[r2SCAN] Σ7 (321)[-111] symmetric tilt grain boundary in bcc W, strained perpendicular to the boundary plane at 0 K, in-plane lattice constants frozen, 60-site cell, smallest lateral dimension 5.5 Å, interboundary distance 13 Å, ENCUT 450 eV, strain from the clean-bicrystal length (remark: not fully relaxed): distance from the center of the largest void to the nearest nucleus at 18% strain = 3.2 Å, greatest lateral slip between neighboring atoms at 18% applied strain = 2.3 Å
[r2SCAN] cubic Al (Fm-3m), vacancy-assisted Sb migration, replacing aluminum, with an aluminum-site vacancy as its partner (remark: this method missed its lab check on differences between solutes): intrinsic diffusion activation energy (equilibrium vacancies) = 1.17 eV, activation energy of diffusion at a fixed vacancy concentration = 0.44 eV
[ωB97X-D3(BJ)] the transition state of the gas-phase silylation Sc(Me-amd)Cp2 + SiH4 → Sc(SiH3)Cp2 + HMe-amd, singlet path; HMe-amd: N,N'-dimethylacetamidine, Me-amd: N,N'-dimethylacetamidinate: breaking scandium–nitrogen bond distance = 2.21 Å, Sc-N Mayer bond order (breaking bond) = 0.77, breaking hydrogen–silicon bond distance = 1.78 Å, H-Si Mayer bond order (breaking bond) = 0.40, Sc-Si distance (forming bond) = 2.91 Å, MBO of the forming Sc–Si bond = 0.52
[PBE0-D3(BJ) on r2SCAN+rVV10 geometries] non-crystalline Y2O3, one triplet O2 molecule, in the limiting constriction of one cell, whose centre lies 1.78 Å from the nearest atom of the undistorted network, shortest contact 2.12 Å for O···O (remark: not checked against measurements; a learned potential made the glass; bonds of the glass change; the search can miss sites where the gas takes an electron or reacts; for the intact gas, which may also react with the glass; the gas reacts beyond the saddle; the gas is partly an ion, which semilocal DFT favours; some of the gas's spin passes to the glass; a lower path may be missing; counted from a lower form of the glass; the top is approximate, as no saddle converged): Ea for diffusion (highest transition state on the easiest route through the glass vs. the most stable site) = 2.66 eV
[r2SCAN+rVV10] clean hexagonal La2O3(0001) surface after substitution of 0.8 O nm⁻² by 2 Cl each, 1.20 nm² supercell: highest occupied energy level in the top half of the slab with respect to vacuum = -6.32 eV, lowest empty level of the top half of the slab, measured from vacuum = -2.06 eV
[r2SCAN] amorphous InGaZnO4 (a-InGaZnO4), O atom (bonded to 2 In and 1 Ga; 3.54 Å from the defect) at an O vacancy holding one H (charge -1; as H on metal; the missing O was bonded to 2 Ga and 1 Zn; nearest metals Ga at 1.4 Å, Zn at 1.9 Å, Ga at 2.3 Å, Ga at 3.0 Å and Zn at 3.4 Å) (remark: not checked against measurements; a learned potential made the glass; it may ionize in a larger cell; metals trap two of the electrons, and in HSE06 such forms are almost never as stable as charge +1; without the cell's charged background, about 0.2 eV higher per unit of positive charge; with the core hole its sign may differ): O 1s binding energy shift in the initial-state approximation, relative to the O mean in the pristine film = -0.37 eV, initial-state contribution to the O 1s binding energy shift, referenced to the same atom with no defect present = 0.10 eV
[transition-state theory on RPBE//r2SCAN+rVV10] unpassivated clean InN(11-20) surface, reaction N2H4(g) → N2H3* + H* (dissociative adsorption; N2H3 goes to the In atom and H to the N atom) at two bonded surface atoms (bare In and bare N), 1.40 nm² supercell (remark: r2SCAN+rVV10 missed its lab check on barriers; a higher saddle may lie on the way): common logarithm of the barrier-crossing frequency per free site, in s⁻¹, from the gas at 1 Torr and 700 °C = 2.1, log10 of the rate coefficient in s⁻¹ for crossing the barrier out of the adsorbed state at 400 °C = 7.1, log10 of the rate coefficient in s⁻¹ for crossing the barrier out of the adsorbed state at 550 °C = 8.3, log10 of the rate coefficient in s⁻¹ for crossing the barrier out of the adsorbed state at 700 °C = 9.1
[rev-vdW-DF2//r2SCAN+rVV10] OH-terminated α-cristobalite SiO2(101) with 4.9 OH nm⁻² as single silanols, reaction O-H* + GeH4 → O-GeH3* + H2 (first ligand exchange), cell area 1.63 nm² (remark: not checked against measurements): reactant adsorption energy (negative if bound) = -0.20 eV, reaction energy from separated reactants to separated products = -0.22 eV, ΔE (separated reactants → adsorbed products, before desorption) = -0.27 eV, energy cost of releasing the product molecule from the surface into the gas phase = 0.05 eV
[ωB97M-V/SMD//B3LYP-D4 with no outer waters] aqueous conversion of [Y(C2H5O7P2)(H2O)6] (square antiprismatic, singlet, ligand bound by 2 phosphoryl O, protonated at alcohol O and phosphoryl O) to [Y(C2H5O7P2)(H2O)4] (capped trigonal prismatic, singlet, ligand bound by 3 phosphoryl O, protonated at alcohol O and phosphoryl O), balanced by liquid water; ligand, in any protonation state: 1-hydroxyethane-1,1-diphosphonate (remark: not checked against measurements): ΔG°(25 °C) = 6.0 kJ mol⁻¹
[HSE06] wurtzite ZnO, substitutional N impurity at the O site complexed with a substitutional In impurity at the Zn site, charge +1, spin 1/2, about C1 symmetry, nucleus: O with 4 Zn at 1.97 to 1.99 Å, 3.12 Å from the atom with the most spin: p-orbital spin population in the atom's PAW sphere = 0.039 electrons
[r2SCAN ΔSCF on r2SCAN+rVV10 geometries] Si0.5Ge0.5(100) with every Si–Ge dimer saturated by OH (on Si) and H (on Ge), adjacent dimers in a row oppositely oriented, Mo atom (in F6Mo; bonded to 6 F, and to Ge of the surface) of reacted MoF6 (split into F5Mo (on Ge) and F (on Si)), adsorbate coverage of 0.82 per nm² (remark: its lab check passed, but had no case like this; one random arrangement of the alloy; its calibration, in a metal, may not carry over; other products may be lower; less sure, as electrons probably drifted into a level that the hole pulls down; functionals disagree widely; less sure for a transition metal in a compound): BE(Mo 3d5/2) relative to E_vac of the surface prior to adsorption (single-line experimental calibration) = 236.06 eV
[PBEsol on HSE06 geometries] monoclinic HfO2 (P21/c), substitutional Sc impurity at the Hf site, charge +1, spin 1, about C1 symmetry, nucleus: Sc with 7 O at 2.11 to 2.21 Å, part of the defect, 2.16 Å from the atom with the most spin (remark: not checked against measurements; a lower, rearranged state exists): CQ(⁴⁵Sc) = 7.45 MHz
[HISS] interstitial H near the interface of Al2O3 on In-terminated InAs(001), 2.1 Å into the InAs from interface 2, the lower cation-terminated (001) face of InAs against Al2O3, bonded to 1 As at charge +1, bonded to 1 In at charge -1 (remark: one site in one model; one charge is only metastable; includes a wider rearrangement of the stack; not converged with the cell's size; the same calculation in HSE06 missed its lab check): E(+1/-1) − EV, with EV of InAs = 0.81 eV
[r2SCAN on HSE06 geometries] 4H-SiC (P63mc), substitutional Ag impurity at the Si site, 4H polytype, charge 0, spin 3/2, on the hexagonal site of Si, about C3v symmetry, nucleus: Si with 4 C at 1.84 to 1.89 Å, 3.11 Å from the atom with the most spin, mean of 6 alike (remark: the isotropic part lacks core polarization): ²⁹Si isotropic hyperfine coupling constant = 5.42 MHz, A_dip(²⁹Si) (A∥ = A_iso + 2A_dip) = -0.27 MHz
[BEEF-vdW on rev-vdW-DF2 geometries] pristine (111) facet of Ni, ordered monolayer of the phosphonic acid C12H27O3P (R-PO(OH)2 → RPO3H* + ½ H2, R = dodecyl) (remark: this kind of calculation missed its lab check): packing density with the lowest energy per molecule among 3.21, 3.85 and 4.81 = 4.81 molecules/nm²
[HSE06] interstitial hydrogen near the SiO2/Si(001) heterointerface, on the a-SiO2 side, 0.4 Å from interface 1, bonds: 1 O at charge +1, 1 Si at charge -1 (remark: one site in one model; its rebonding leaves an atom further out short of a bond; this method missed its lab check): isotropic Si-29 hyperfine coupling constant of the atom with the largest spin density, charge state 0 = -237.3 MHz
[optB88-vdW//rev-vdW-DF2] Al(CH3)2Cl adsorbed on aluminum-terminated Al3Ta(110) after deposition of 17.2 at./nm² of aluminum, supercell area of 1.4 nm² (remark: the same calculation in rev-vdW-DF2 missed its lab check on clean surfaces): energy of adsorption (negative = exothermic) = -1.02 eV, coverage-induced change in adsorption energy from the clean surface (positive if weaker) = 0.46 eV
[RPBE//rev-vdW-DF2] surface reaction SiH2I2_ad → SiHI2_ad + H_ad on Si-terminated NbSi2(10-12) in the presence of 5.2 coadsorbed I per nm², supercell area of 1.53 nm² (remark: the surface itself rearranges): reverse activation energy relative to the separately adsorbed products = 0.88 eV
[ωB97M-V/SMD//B3LYP-D4] aqueous cleavage of the Si-B bond of SiF3-BH3⁻ (a cluster model of boron-doped silicon) by water, extra explicit H2O: 3, medium: pure water, mechanism: associative (remark: this method missed its lab check; the change with temperature is unreliable): largest free energy barrier at 80 °C measured from the reactants or any preceding minimum = 150.6 kJ mol⁻¹, log10 of the per-bond transition state theory rate in s⁻¹ at 80 °C in pure H2O = -9.4, largest free energy barrier at 160 °C measured from the reactants or any preceding minimum = 164.5 kJ mol⁻¹, log10 of the per-bond transition state theory rate in s⁻¹ at 160 °C in pure H2O = -6.9
[r2SCAN] Os (P63/mmc), Ti migration by the vacancy mechanism, on Os's site, paired with a vacancy of Os: Bader charge on Ti in the most stable configuration = 1.53 e, m_Ti, lowest-energy state = 0 μ_B, defect relaxation volume in the ground state = -2.7 Å^3, shortest Ti–Os interatomic distance in the most stable configuration = 2.65 Å
[HSE06] zinc-blende CdS (F-43m), vanadium (V, which isn't a vacancy) on Cd's site: nearest-neighbour distance dNN of V (neighbour: S), charge +1 = 2.36 Å, displacement of V from the lattice site in charge state +1 = 0.03 Å, nearest-neighbour distance dNN of V (neighbour: S), charge 0 = 2.46 Å, displacement of V from the lattice site in charge state 0 = 0.09 Å
[HISS] oxygen vacancy with incorporated chlorine near the interface between amorphous Al2O3 and the amorphous SiO2 beneath it, 1.2 Å from interface 1 on the amorphous Al2O3 side (remark: one site in one model; includes a wider rearrangement of the stack; the same calculation in HSE06 missed its lab check): Et − Ev (+1/-1), a-Al2O3 = 5.32 eV
[PBEsol] polar Pca2₁ phase of HfO2 with 6.25 cat.% La and compensating vacancies on 1.56% of O sites, film constrained in plane to the (111) net of the polar phase, biaxially strained by +1%, own lowest-energy orientation, alloy modeled by one Hf30La2O63 SQS (remark: not checked against measurements): theoretical energy band gap (counting any defect levels) = 3.52 eV
[RPBE//rev-vdW-DF2] CH3CHOH adsorbed on the (111) face of iridium with an existing adlayer of 1.9 EtCp/nm², supercell area of 1.61 nm² (remark: the same calculation in rev-vdW-DF2 missed its lab check on clean surfaces): ΔEf (vs. CH4(g), H2O(g), H2(g)) = 2.34 eV
[r2SCAN] amorphous phase of In-Ga-Zn-O with 1:3:2 cation stoichiometry, H on metal at an O vacancy holding one H (charge -1; with two electrons trapped on metals) (remark: such values missed their lab check, which had only other elements; a learned potential made the glass; some sites may ionize in a larger cell; some sites aren't minima in HSE06; some sites include a lasting rearrangement of the glass; most sites are probably less stable than at charge +1): mean abs(C_Q) of ²H over 3 sites coordinated by 1 In and 1 Ga = 0.062 MHz, mean abs(C_Q) of ²H over 3 sites coordinated by 1 In and 1 Zn = 0.048 MHz
[r2SCAN+rVV10] adsorbate-free GaAs(110), etch step *GaF + F2(g) → *GaF-F + F (on 1 As), where F is shared with Ga (F2 splitting its F-F bond; once the site has reacted with 1 F2), cell area 1.35 nm² (remark: the molecule first splits at other atoms; the saddle covers only a later part of the step; charges from the smooth valence density): partial charge (Bader) on the reacting gallium at the transition state = 1.19 e, partial charge (Bader) on the reacting arsenic at the transition state = 0.18 e
[PBEsol] intergranular diffusion of F along the Σ5 (001) twist grain boundary of fcc Rh (remark: the same calculation in r2SCAN missed its lab check): Q along [310] (formation + migration) = 1.44 eV, Q along [-130] (formation + migration) = 1.45 eV, activation energy in the easiest direction minus the bulk value = -1.02 eV, activation energy in the easiest direction minus the bulk value, plus the segregation energy = -2.37 eV
[r2SCAN] rhombohedral Pb2ZrTiO6 (R3m), substitutional Ni impurity at the Zr site (remark: this charge state isn't settled): nearest-neighbour distance dNN of Ni (neighbour: O), charge +6 = 1.86 Å, displacement of Ni from the lattice site in charge state +6 = 0.20 Å, nearest-neighbour distance dNN of Ni (neighbour: O), charge 0 = 1.85 Å, displacement of Ni from the lattice site in charge state 0 = 0.27 Å, nearest-neighbour distance dNN of Ni (neighbour: O), charge -2 = 2.02 Å, displacement of Ni from the lattice site in charge state -2 = 0.14 Å
[HSE06-D3(BJ)//r2SCAN+rVV10] Si(110):H (1 H per top Si), etch step F2(g) → F (on the site's neighbour Si) + F (on the site's own Si), with the surface's Si-Si parted (the first reaction of F2 near the Si-Si back bond of (*Si)(*SiH)SiF2; once the site has reacted with 1 HF), cell area 1.25 nm² (remark: not checked against measurements): E(product) − E(separated reactants) = -7.34 eV
[HSE06] an As vacancy near the interface of Al2O3 on Ga-terminated GaAs(001), 4.7 Å into the GaAs from interface 1, the upper cation-terminated (001) face of GaAs against Al2O3, at a site bonded to 4 Ga (remark: one site in one model; this method missed its lab check): E(+1/-1) − EV, with EV of GaAs = 0.69 eV, EC − Et (+1/-1, GaAs) = 0.56 eV, Et − Ev (+1/-1), a-Al2O3 = 3.43 eV, depth of the (+1/-1) defect level below the conduction band edge of amorphous Al2O3 = 2.01 eV
[LAK on r2SCAN geometries] BP (F-43m) with O on 1.56% of the P sites (6.7×10²⁰ cm⁻³), periodic array of neutral dopants, at the undoped r2SCAN lattice, site symmetry 3m, no spin-orbit coupling (remark: not checked against measurements; other states lie between the host-like edges): theoretical dopant-induced band-gap change ΔEg between host-derived band edges = 0.025 eV
[HSE06 ΔSCF on r2SCAN geometries] quartz-type GeO2, substitutional Y impurity at the Ge site complexed with a substitutional F impurity at the O site, charge 0, atom: F with 1 Ge at 1.82 Å and 1 Y at 2.21 Å, part of the defect (remark: such values missed their lab check, which had only other elements): F 1s core-level binding energy shift relative to substitutional F on the O site in charge state +1 = -1.33 eV